Computed values

* I41/amd YSi2(001) on Fd-3m MgRh2O4(100): r²SCAN+rVV10 (remark: this method failed a lab check: work of separation) separation work 6.14 J/m²
* R-3 MgPdF6(01-12) on Fdd2 PtF4(010): r²SCAN+rVV10 separation work 0.46 J/m², shortest interatomic distance across the interface 1.94 Å, interface dipole -2.55 eV